First-principles data

* β-carborundum, point defect Mo_i: r2SCAN with HSE06 band edges (remark: a lower state may be missing; less sure for a partly filled d or f shell; a charge may not be stable; an unsure finite-size correction) (4+/3+) transition level above the valence band 0.14 eV, (4+/3+) transition level below the conduction band 2.08 eV
* tetraboron carbide (space group Cm, no. 8), point defect P_C, 2a site, CN = 6 (B), d_avg = 1.74 Å: G₀W₀@r2SCAN + r2SCAN relaxation energies (remark: the host's gap may be too narrow; not converged with the cell's size; not checked against measurements) (+/-) transition level above the valence band 3.11 eV
* zinc-blende GeSi, point defect W_Ge: r2SCAN with HSE06 band edges (remark: spin-orbit coupling matters here, and is left out; less sure for a partly filled d or f shell; a charge may not be stable) (-/2-) double acceptor level above the valence band 1.07 eV, (-/2-) double acceptor level below the conduction band 0.02 eV
* B-Ta2O5 (space group C2/c), Li on Ta's site: DD-RSH-CAM (remark: a charge may not be stable) (+/0) donor level above the valence band 2.20 eV, (+/0) donor level below the conduction band 3.45 eV, (0/-) acceptor level above the valence band 2.36 eV, (0/-) acceptor level below the conduction band 3.29 eV
* monoclinic zirconium oxide, point defect Mo_Zr, spin state with total moment 2 μB for defect charge 0 and 3 μB for defect charge -1: HSE06 (0/-) acceptor level above the valence band 3.90 eV, (0/-) acceptor level below the conduction band 1.39 eV
* ZrSiO4 (space group I41/amd), interstitial Cu: HSE06 (remark: a lower state may be missing; the carriers may be the host's own; less sure for a partly filled d or f shell; the host's gap may be too narrow; this method missed its lab check) (2+/+) double donor level above the valence band 2.14 eV, (2+/+) double donor level below the conduction band 4.31 eV, (+/-) transition level above the valence band 5.71 eV, (+/-) transition level below the conduction band 0.74 eV
* N occupying the oxygen site in a-InGaZnO4 cooled from the melt at 270 K/ps, fourfold O site in the pristine host, with Ga at 1.89 Å and Zn at 2.04, 2.04 and 2.10 Å: r2SCAN (remark: a learned potential made the glass; not checked against measurements, and a related check on crystals missed; one site in one model; may include the glass's own relaxation) (+/-) transition level above the valence band 0.89 eV
* barium atom replacing molybdenum in a free-standing 2H-MoS2 monolayer: rev-vdW-DF2 (remark: such values missed their lab check) (-/2-) double acceptor level above the valence band 1.89 eV, (-/2-) double acceptor level below the conduction band -0.16 eV, vacuum-aligned ε(-1/-2) -4.27 eV